Calculated properties

| compound | space group | system | theory | result |
|---|---|---|---|---|
| monoclinic InAl2AsSb2 | Cm, no. 8 | - | DFT (PBE) | mean atomic volume 29.7 Å3/atom |
| tetragonal hafnium orthosilicate (HfSiO4) | I-4m2, no. 119 | (001) in-plane biaxial strain of -0.75% | DFT-LDA | E_strain 1.384 meV/atom; mean in-plane normal stress in the tension-positive convention -2.674 GPa |
| monoclinic Si3N2P2 | Pm, no. 6 | - | DFT (PBE) | near-Fermi-level density of states (DOS, window half-width ≈ 0.4 eV) 0.102 states/eV per atom |
| titania-II | Pbcn, no. 60 | +1% strain along the [001] axis, no transverse cell relaxation | GFN1-xTB (tight binding) | minimum optical phonon frequency ω_min at the Γ point (imaginary modes negative) 133.0 cm⁻¹ |